With rev-vdW-DF2 on r²SCAN+rVV10 geometries, we obtain for the reaction B-O + H2S → B-SH + H-O of one molecule with one B-O bond in borophosphosilicate glass (BPSG) with 3 B and 2 P atoms per 14 Si atoms (Si28B6P4O75 cell) (lowest value found among bonds of this type) (remark: barely checked against measurements; the glass is a bond-switching model; probably about 0.2 eV too low, to judge by coupled cluster on molecules; the attacked bond doesn't fully break; a higher saddle may lie on the way) a TS energy (relative to the isolated molecule and bare glass) of 0.99 eV.
With PBE0-D3(BJ) on r²SCAN+rVV10 geometries, we obtain for the reaction As-As + HCl → As-Cl + H-As of one molecule with one As-As bond in amorphous-phase As2Se3 (mean value for 3 representative bonds) (remark: barely checked against measurements; a learned potential made the glass; probably about 0.2 eV too low, to judge by coupled cluster on molecules; many such bonds gave no path; at some sites the attacked bond doesn't fully break) a TS energy (relative to the isolated molecule and bare glass) of 1.33 eV and a reaction barrier measured from the molecule's most stable state beside the bond of 1.53 eV.
Calculations on the reaction Si-Si + HCl → Si-Cl + H-Si of one molecule with one Si-Si bond in a-SiOₓ (x = 1.75, Si40O70 model) (attack on Si bonded to 3 O and 1 Si at one representative 2.34 Å bond, displacing Si bonded to 3 O and 1 Si at 102°, 115° and 120° to the breaking bond) with rev-vdW-DF2 on r²SCAN+rVV10 geometries (remark: barely checked against measurements; the glass is a bond-switching model; other bonds change too; probably about 0.2 eV too low, to judge by coupled cluster on molecules; the highest of 2 saddles) yield a TS energy (relative to the isolated molecule and bare glass) of 1.44 eV and a reaction barrier measured from the molecule's most stable state beside the bond of 1.59 eV.
Calculations on the reaction NH2(g) + H* → NH3(g) (abstraction by a radical) at a surface N adatom on 2×2-reconstructed InN(0001) surface with N adatoms and H coverage (1.30 nm² surface cell) with r²SCAN+rVV10 (remark: this method missed its lab check on barriers) yield a saddle-point energy relative to the separated reactants of -0.89 eV and a reverse activation barrier measured from the adsorbed final state of 0.02 eV.
With r²SCAN+rVV10, we obtain for the reaction Si-O + H2 → Si-H + H-O of one molecule with one Si-O bond in borosilicate glass with an atomic ratio B:Si = 4:15 (modeled as Si30B8O72) (mean value for 3 representative bonds) (remark: barely checked against measurements; the glass is a bond-switching model; probably about 0.2 eV too low, to judge by coupled cluster on molecules) a TS energy (relative to the isolated molecule and bare glass) of 2.65 eV and a reaction barrier measured from the molecule's most stable state beside the bond of 2.68 eV.
With rev-vdW-DF2 on r²SCAN+rVV10 geometries, we obtain for the reaction Ge-Se + CH3OH → Ge-OCH3 + H-Se of one molecule with one Ge-Se bond in amorphous-phase GeSe (lowest value found among bonds of this type) (remark: barely checked against measurements; a learned potential made the glass; probably about 0.2 eV too low, to judge by coupled cluster on molecules; a higher saddle may lie on the way) a TS energy (relative to the isolated molecule and bare glass) of 0.57 eV.
Calculations on the reaction Zr-O + NH3 → Zr-NH2 + H-O of one molecule with one Zr-O bond in amorphous Zr2Al2O7 (at one 2.17 Å bond picked as typical, with the attacked Zr bonded to 7 O, and the leaving O to 1 Al and 2 Zr at angles of 97° and 107° to the bond) with rev-vdW-DF2 on r²SCAN+rVV10 geometries (remark: barely checked against measurements; a learned potential made the glass; other bonds change too; probably about 0.2 eV too low, to judge by coupled cluster on molecules; the search is unsure in glasses with a metal; the attacked bond doesn't fully break) yield a TS energy (relative to the isolated molecule and bare glass) of 3.68 eV.
With RPBE//r²SCAN+rVV10, we obtain for the etch step *Ta + *OH + HF(g) → *Ta-F + H2O(g) (HF turning OH into H2O) on amorphous Ta2O5 with a surface OH density of 4.7 nm⁻² (site Ta initially bonded to O at 1.90, 1.90, 1.90, 2.04, 2.09 and 2.10 Å, 1.27 nm² cell) (remark: not checked against measurements; a higher saddle may lie on the way; one patch of a glass that a learned potential made; the saddle covers only a later part of the step; the surface is metastable, as it has a lower form) a relative TS energy (separated reactants = 0) of 0.04 eV.
With r²SCAN+rVV10, we obtain for the reaction Si-Si + CH3OH → Si-OCH3 + H-Si of one molecule with one Si-Si bond in a-SiC:H with 42 at.% H (modeled as Si40C44H60) (attack on Si bonded to 3 C and 1 Si at one representative 2.38 Å bond, displacing Si bonded to 3 C and 1 Si at 97°, 109° and 115° to the breaking bond) (remark: barely checked against measurements; the glass is a bond-switching model; other bonds change too; probably about 0.2 eV too low, to judge by coupled cluster on molecules) a TS energy (relative to the isolated molecule and bare glass) of 2.53 eV and a reaction barrier measured from the molecule's most stable state beside the bond of 3.19 eV.
Calculations on the reaction Y-O + NH3 → Y-NH2 + H-O of one molecule with one Y-O bond in amorphous-phase Y2O3 (at one representative 2.21 Å Y–O bond, attacked Y coordinated by 6 O, leaving O by 4 Y at 94°, 106° and 132° to that bond) with PBE0-D3(BJ) on r²SCAN+rVV10 geometries (remark: barely checked against measurements; a learned potential made the glass; other bonds change too; probably about 0.2 eV too low, to judge by coupled cluster on molecules; the search is unsure in glasses with a metal; the highest of 2 saddles; the attacked bond doesn't fully break; includes a lasting rearrangement of the glass) yield a TS energy (relative to the isolated molecule and bare glass) of 1.82 eV.
Calculations on the reaction Ge-Se + HBr → Ge-Br + H-Se of one molecule with one Ge-Se bond in amorphous-phase GeSe2 (scissile bond of 2.44 Å chosen to give a low-energy product, attacked Ge center 2-fold coordinated by Se, departing Se 2-fold by Ge with a bond angle of 94°) with rev-vdW-DF2 on r²SCAN+rVV10 geometries (remark: barely checked against measurements; a learned potential made the glass; probably about 0.2 eV too low, to judge by coupled cluster on molecules; leaves out any barrier to the bond's final parting) yield a TS energy (relative to the isolated molecule and bare glass) of 0.24 eV and a reaction barrier measured from the molecule's most stable state beside the bond of 0.37 eV.
Calculations on the reaction Hf-O + CH3OH → Hf-OCH3 + H-O of one molecule with one Hf-O bond in amorphous-phase HfSiO4 (one typical site with d(Hf–O) = 2.19 Å, CN(attacked Hf) = 7 O, CN(leaving O) = 1 Si + 2 Hf, angles at O = 87° and 136° to this bond) with r²SCAN on r²SCAN+rVV10 geometries (remark: barely checked against measurements; a learned potential made the glass; other bonds change too; probably about 0.2 eV too low, to judge by coupled cluster on molecules; the search is unsure in glasses with a metal; the attacked bond doesn't fully break) yield a TS energy (relative to the isolated molecule and bare glass) of 2.33 eV.
Calculations on the reaction Ti-O + CH3OH → Ti-OCH3 + H-O of one molecule with one Ti-O bond in amorphous-phase TiO2 (scissile bond of 1.93 Å chosen to give a low-energy product, attacked Ti center 5-fold coordinated by O, departing O 2-fold by Ti with a bond angle of 155°) with PBE0-D3(BJ) on r²SCAN+rVV10 geometries (remark: barely checked against measurements; a learned potential made the glass; other bonds change too; probably about 0.2 eV too low, to judge by coupled cluster on molecules; the search is unsure in glasses with a metal; the attacked bond doesn't fully break; includes a lasting rearrangement of the glass) yield a TS energy (relative to the isolated molecule and bare glass) of 1.14 eV.
With PBE0-D3(BJ) on r²SCAN+rVV10 geometries, we obtain for the reaction B-N + HBr → B-Br + H-N of one molecule with one B-N bond in amorphous sp²-bonded BN (at one 1.48 Å bond picked as typical, with the attacked B bonded to 3 N, and the leaving N to 3 B at angles of 105° and 108° to the bond) (remark: barely checked against measurements; the glass is a bond-switching model; probably about 0.2 eV too low, to judge by coupled cluster on molecules; the highest of 3 saddles) a TS energy (relative to the isolated molecule and bare glass) of 2.34 eV and a reaction barrier measured from the molecule's most stable state beside the bond of 2.39 eV.
Calculations on the reaction B-C + CH3OH → B-OCH3 + H-C of one molecule with one B-C bond in amorphous SiBCN (hydrogen content 8 at.%, cell composition Si28B24N54C8H10) (for cleavage of one typical B–C bond of length 1.6 Å, B center bound to 2 N and 1 C, departing C bound to 4 B, angles at C of 108°, 118° and 119° to the bond) with r²SCAN+rVV10 (remark: barely checked against measurements; the glass is a bond-switching model; this glass's gap and easiest reactions may be those of defects; probably about 0.2 eV too low, to judge by coupled cluster on molecules) yield a TS energy (relative to the isolated molecule and bare glass) of 1.34 eV and a reaction barrier measured from the molecule's most stable state beside the bond of 2.21 eV.
With PBE0-D3(BJ) on r²SCAN+rVV10 geometries, we obtain for the reaction Si-O + NH3 → Si-NH2 + H-O of one molecule with one Si-O bond in amorphous-phase Hf2Si2O5N2 (1.61 Å Si–O bond, the one site taken for a low TS, attacked Si neighbours 3 O and 1 N, leaving O neighbours 1 Si and 1 Hf, 166° to the bond) (remark: barely checked against measurements; a learned potential made the glass; other bonds change too; probably about 0.2 eV too low, to judge by coupled cluster on molecules; the search is unsure in glasses with a metal; the highest of 2 saddles; the attacked bond doesn't fully break; a higher saddle may lie on the way) a TS energy (relative to the isolated molecule and bare glass) of 0.51 eV.
Calculations on the reaction Mg-O + HF → Mg-F + H-O of one molecule with one Mg-O bond in amorphous-phase MgAl2O4 (lowest value found among bonds of this type) with r²SCAN+rVV10 (remark: barely checked against measurements; a learned potential made the glass; probably about 0.2 eV too low, to judge by coupled cluster on molecules; the search is unsure in glasses with a metal; the molecule may have easier ways to react; the attacked bond doesn't fully break) yield a TS energy (relative to the isolated molecule and bare glass) of -0.50 eV.
Calculations on the reaction Si-O + HBr → Si-Br + H-O of one molecule with one Si-O bond in amorphous SiO2 with one OH group to six Si (modelled as Si36O75H6) (at one 1.61 Å bond picked for a low product, with the attacked Si bonded to 4 O, and the leaving O to 2 Si at an angle of 141° to the bond) with r²SCAN+rVV10 (remark: barely checked against measurements; the glass is a bond-switching model; probably about 0.2 eV too low, to judge by coupled cluster on molecules) yield a TS energy (relative to the isolated molecule and bare glass) of 1.03 eV and a reaction barrier measured from the molecule's most stable state beside the bond of 1.19 eV.
Calculations on the reaction C=C + HBr → C(Br)-CH of one molecule with one C=C bond in hydrogenated amorphous carbon with 36 atomic percent hydrogen (simulated as C96H54) (at one 1.34 Å bond picked for a low transition state, with the attacked C bonded to 3 C, and the double bond's other C to 1 H and 2 C at angles of 119° and 126° to the bond) with r²SCAN+rVV10 (remark: barely checked against measurements; the glass is a bond-switching model; probably about 0.2 eV too low, to judge by coupled cluster on molecules) yield a TS energy (relative to the isolated molecule and bare glass) of 0.43 eV.
With HSE06-D3(BJ)//r²SCAN+rVV10, we obtain for the reaction O-H* + AlMe2(OiPr) → O-AlMe(OiPr)* + CH4 (first ligand exchange) on monoclinic HfO2(-111) surface, hydroxylated to 2.3 terminal OH nm⁻² and 2.3 bridging OH nm⁻², with 2.3 H2O nm⁻² (1.31 nm² surface cell) (remark: r2SCAN+rVV10 missed its lab check on barriers) a saddle-point energy relative to the separated reactants of -1.87 eV and a reverse activation barrier measured from the adsorbed final state of 2.42 eV.
Calculations on the etch step (*Si)2SiCl2 + Br(g) → (*Si)SiBrCl2 + *Si• (Br• breaking the Si-Si back bond; once the site has reacted with 1 Cl2) on Si(100)-(2×1) slab fully Cl-capped at the dimers, one Cl per dimer atom (1.18 nm² surface cell) with RPBE//r²SCAN+rVV10 (remark: r2SCAN+rVV10 missed its lab check on barriers; includes the strain of a crowded layer; semilocal DFT tends to lower or remove radicals' barriers; the path was followed in a higher electronic state; without the halogen atom's spin-orbit coupling) yield a transition-state energy vs. reactants at infinite separation of 0.45 eV.
With RPBE//r²SCAN+rVV10, we obtain for the etch step (*N)SiF3 + HF(g) + H2O(g) → *NH + H2O(g) + SiF4(g) (HF breaking the last Si-N back bond, with H2O as the proton's relay; once the site has reacted with 2 HF) on β-Si3N4(0001) surface with 6.0 OH groups and 6.0 NH groups per nm² (1.50 nm² surface cell) (remark: r2SCAN+rVV10 missed its lab check on barriers; the reference surface relaxed to a lower form; the surface is metastable, as it has a lower form) a relative TS energy (separated reactants = 0) of 1.04 eV and an E(TS) − E(adsorbed products) of 2.23 eV.
Calculations on the reaction Ge-O + HCl → Ge-Cl + H-O of one molecule with one Ge-O bond in amorphous-phase GeO2 (mean value for 3 representative bonds) with r²SCAN+rVV10 (remark: barely checked against measurements; a learned potential made the glass; probably about 0.2 eV too low, to judge by coupled cluster on molecules; at some sites the attacked bond doesn't fully break; a higher saddle may lie on the way; at some sites a higher saddle may lie on the way) yield a TS energy (relative to the isolated molecule and bare glass) of 0.61 eV and a reaction barrier measured from the molecule's most stable state beside the bond of 0.94 eV.
With PBE0-D3(BJ) on r²SCAN+rVV10 geometries, we obtain for the reaction In-O + H2S → In-SH + H-O of one molecule with one In-O bond in amorphous In2O3 (at one 2.1 Å bond picked as typical, with the attacked In bonded to 5 O, and the leaving O to 4 In at angles of 99°, 106° and 126° to the bond) (remark: barely checked against measurements; a learned potential made the glass; other bonds change too; probably about 0.2 eV too low, to judge by coupled cluster on molecules; the search is unsure in glasses with a metal; includes a lasting rearrangement of the glass) a TS energy (relative to the isolated molecule and bare glass) of 3.67 eV.